Computed values

| Formula | Symmetry | Functional | Remark | Result |
|---|---|---|---|---|
| Cr5Al6 | Immm | MACE-MPA-0 (machine-learned potential) | not the ground state | highest Γ-point phonon frequency of the simulation cell 329.0 1/cm |
| Pt8Cu3Ag | P-4m2 | EAM (force field) | - | highest Γ-point phonon frequency of the simulation cell 236.1 1/cm |
| Ti6Cu4InPb5 | Amm2 | PET-OMat-S (machine-learned potential) | - | highest Γ-point phonon frequency of the simulation cell 211.1 1/cm |
| ZrPtPd4 | F-43m | DFT-HSE06 | - | highest Γ-point phonon frequency of the simulation cell 351.4 1/cm; ν (Hill average) 0.346; longitudinal wave speed c_L in a polycrystal 4.775 km/s; shear sound speed (polycrystalline) 2.317 km/s; θ_D from elastic constants 307.1 K |
| Gd3YCu2O8 | Amm2 | MACE-MPA-0 (machine-learned potential) | - | highest Γ-point phonon frequency of the simulation cell 562.5 1/cm |
| ordered Mg1.5Zn1.5Se2O | R32 | MACE-MPA-0+D3(BJ) (machine-learned potential) | - | highest Γ-point phonon frequency of the simulation cell 464.9 1/cm |
| ordered In0.25Al0.625Ga0.125Te0.5S0.5 | Cm | PET-OMAD-S+D3(BJ) (machine-learned potential) | - | highest Γ-point phonon frequency of the simulation cell 433.5 1/cm; mixing energy relative to InGa3Te2S2 and InAl3Te2S2 in the P3m1 structure 2.822 meV atom⁻¹ |
| IrWO4 | I41md | PET-OMat-S (machine-learned potential) | - | highest Γ-point phonon frequency of the simulation cell 704.0 1/cm |